DFT results

With LAK on r²SCAN geometries, we obtain for an O atom (bonded to 2 Ga and 1 Zn; 3.37 Å from the defect) at interstitial H (charge -1; as H on metal; nearest metals Zn at 1.7 Å, Zn at 1.8 Å, In at 3.1 Å, In at 3.4 Å and Zn at 3.7 Å) in amorphous InGaZnO4 of low density (5.24 g/cm³) (remark: such values missed their lab check; a learned potential made the glass; the structure isn't a minimum in HSE06; usually not the lowest form at this charge; includes a lasting rearrangement of the glass) a ¹⁷O QCC (C_Q) of 4.96 MHz.
Calculations on an O atom (bonded to 4 In; 3.52 Å from the defect) at an O vacancy (charge 0; the missing O was bonded to 4 In; nearest metals In at 2.0 Å, In at 2.0 Å, In at 2.4 Å, In at 2.7 Å and In at 4.0 Å) in amorphous In2O3 with LAK on r²SCAN geometries (remark: such values missed their lab check; a learned potential made the glass; it may ionize in a larger cell) yield a ¹⁷O QCC (C_Q) of -2.25 MHz.
Calculations on an O atom (bonded to 1 In, 1 Ga and 2 Zn; 3.45 Å from the defect) at interstitial H (charge +1; as a hydroxyl; nearest metals Zn at 2.5 Å, In at 2.7 Å, Ga at 2.8 Å, Ga at 3.0 Å and In at 3.1 Å) in amorphous indium gallium zinc oxide with an atomic ratio of In:Ga:Zn = 3:1:2 with HSE06 on r²SCAN geometries (remark: such values missed their lab check; a learned potential made the glass; the structure isn't a minimum in HSE06) yield a ¹⁷O QCC (C_Q) of -3.62 MHz.
With DFT-r2SCAN, we obtain for an O atom (bonded to 4 Zn; 3.12 Å from the defect) at an O vacancy (charge 0; the missing O was bonded to 1 Ga and 3 Zn; nearest metals Zn at 1.4 Å, Zn at 1.6 Å, Zn at 2.0 Å, Ga at 2.5 Å and Zn at 2.9 Å) in amorphous indium gallium zinc oxide with an atomic ratio of In:Ga:Zn = 1:3:6 (remark: such values missed their lab check; a learned potential made the glass) a ¹⁷O QCC (C_Q) of 1.53 MHz and a quadrupolar asymmetry parameter η_Q of 0.87.
Calculations on an O atom (bonded to 2 In and 1 Ga; 3.95 Å from the defect) at interstitial H (charge -1; as a hydroxyl; nearest metals Zn at 2.3 Å, In at 2.6 Å, Ga at 2.7 Å, In at 2.8 Å and Ga at 2.8 Å) in amorphous indium gallium zinc oxide with an atomic ratio of In:Ga:Zn = 1:1:4 with HSE06 on r²SCAN geometries (remark: such values missed their lab check; a learned potential made the glass; it may ionize in a larger cell; metals trap two of the electrons, and in HSE06 such forms are almost never as stable as charge +1) yield a ¹⁷O QCC (C_Q) of 3.95 MHz.
Calculations on an O atom (of a hydroxyl; neighbours Zn at 2.03 Å (which has 5 O), In at 2.11 Å (6 O), Zn at 2.23 Å (6 O); H at 0.967 Å; 0.97 Å from the defect) at interstitial H (charge +1; as a hydroxyl; nearest metals Zn at 2.4 Å, In at 2.4 Å, Zn at 2.5 Å, Zn at 2.7 Å and Zn at 2.7 Å) in amorphous indium gallium zinc oxide with an atomic ratio of In:Ga:Zn = 1:3:2 with DFT-r2SCAN (remark: such values missed their lab check; a learned potential made the glass) yield a ¹⁷O QCC (C_Q) of -6.64 MHz and a quadrupolar asymmetry parameter η_Q of 0.73.
Calculations on an O atom (bonded to 3 In and 1 Zn; 3.25 Å from the defect) at an O vacancy (charge +2; the missing O was bonded to 2 In and 2 Zn; nearest metals In at 2.2 Å, In at 2.3 Å, Zn at 2.4 Å, Zn at 2.8 Å and Zn at 3.0 Å) in amorphous indium gallium zinc oxide with an atomic ratio of In:Ga:Zn = 3:1:1 with HSE06 on r²SCAN geometries (remark: such values missed their lab check; a learned potential made the glass) yield a ¹⁷O QCC (C_Q) of 3.70 MHz.
Calculations on an O atom (neighbours Zn at 1.93 Å (which has 3 O), Zn at 2.03 Å (4 O), In at 2.06 Å (4 O), Zn at 2.15 Å (4 O); 2.59 Å from the defect) at interstitial H (charge -1; as H on metal; nearest metals Zn at 1.7 Å, Zn at 1.7 Å, Zn at 1.8 Å, In at 2.9 Å and Zn at 3.3 Å) in amorphous In-Ga-Zn oxide (In:Ga:Zn = 5:1:6) with DFT-r2SCAN (remark: such values missed their lab check; a learned potential made the glass; usually not the lowest form at this charge; includes a lasting rearrangement of the glass) yield a ¹⁷O QCC (C_Q) of -2.24 MHz and a quadrupolar asymmetry parameter η_Q of 0.68.
Calculations on an O atom (bonded to 3 In and 1 Zn; 2.71 Å from the defect) at an O vacancy holding one H (charge -1; as H on metal; the missing O was bonded to 3 In; nearest metals In at 1.9 Å, In at 2.0 Å, In at 2.4 Å, In at 2.7 Å and Zn at 4.0 Å) in amorphous ternary oxide containing indium and zinc in a mole ratio of 5 to 1 with HSE06 on r²SCAN geometries (remark: such values missed their lab check; a learned potential made the glass; the structure isn't a minimum in HSE06; it may ionize in a larger cell; metals trap two of the electrons, and in HSE06 such forms are almost never as stable as charge +1) yield a ¹⁷O QCC (C_Q) of 3.88 MHz.
Calculations on an O atom (bonded to 4 In; 2.70 Å from the defect) at an O vacancy holding one H (charge +1; as H on metal; the missing O was bonded to 3 In and 1 Zn; nearest metals In at 2.1 Å, In at 2.3 Å, Zn at 2.4 Å, In at 2.7 Å and Zn at 3.1 Å) in amorphous indium gallium zinc oxide with an atomic ratio of In:Ga:Zn = 4:2:3 with HSE06 on r²SCAN geometries (remark: such values missed their lab check; a learned potential made the glass) yield a ¹⁷O QCC (C_Q) of -4.00 MHz.
Calculations on an O atom (neighbours Zn at 1.97 Å (which has 4 O), Zn at 1.98 Å (5 O), Zn at 2.07 Å (4 O), In at 2.16 Å (5 O); 2.86 Å from the defect) at an O vacancy (charge +2; the missing O was bonded to 2 In and 2 Zn; nearest metals In at 1.8 Å, Zn at 2.2 Å, Zn at 2.5 Å, In at 2.9 Å and Zn at 3.2 Å) in amorphous ternary oxide containing indium and zinc in a mole ratio of 1 to 5 with LAK on r²SCAN geometries (remark: such values missed their lab check; a learned potential made the glass) yield a ¹⁷O QCC (C_Q) of -3.44 MHz and a quadrupolar asymmetry parameter η_Q of 0.36.
With DFT-r2SCAN, we obtain for an O atom (bonded to 2 Ga and 1 Zn; 2.88 Å from the defect) at an O vacancy holding one H (charge +1; as H on metal; the missing O was bonded to 2 Ga and 2 Zn; nearest metals Ga at 1.8 Å, Zn at 2.1 Å, Ga at 2.4 Å, Zn at 2.6 Å and Ga at 3.4 Å) in amorphous ternary oxide containing gallium and zinc in a mole ratio of 2 to 1 (remark: such values missed their lab check; a learned potential made the glass) a ¹⁷O QCC (C_Q) of 5.85 MHz and a quadrupolar asymmetry parameter η_Q of 0.35.